DFT results

manganese disulphide (MnS2) [Pnma], +0.8% biaxial strain in the (001) plane
functional: DFT-PBEsol
magnetic moment: 0.00 μB/atom

GaMn6O8 [R-3m]
functional: DFT (r2SCAN)
magnetic moment: 1.73 μB/atom